Simulation summary

Calculations on Ba$_2$NbO$_6$Sn in Fm$\bar{3}$m with BEEF-vdW (remark: doubtful: the cell and its end members may not have kept one structure) yield a mixing energy relative to BaNbO$_3$ and BaSnO$_3$ in the Pm$\bar{3}$m structure of 26.00 meV per atom.